formula & space group & functional & result \\
\hline
Ni3Sb & I4/mmm & DFT (r2SCAN) & G-modulus 80 GPa \\
Nb2SiTe4 & #14 & r²SCAN+rVV10 & G-modulus 25 GPa; elastic modulus (E) 63 GPa \\
MgH2Te2 & #164 & r²SCAN+rVV10 & G-modulus 9 GPa; elastic modulus (E) 23 GPa \\
MnFeNS & #33 & DFT (r2SCAN) & G-modulus 32 GPa; elastic modulus (E) 87 GPa \\